Within DFT (r2SCAN), Li<sub>2</sub>PtGa in F-43m, cubic is found to have a N_Pt,d(E<sub>F</sub>) of 0.30 per eV per Pt atom. Pd<sub>2</sub>PtCu in Cmmm, orthorhombic was studied in DFT (r2SCAN), where its N_Pt,d(E<sub>F</sub>) equals 1.2 per eV per Pt atom.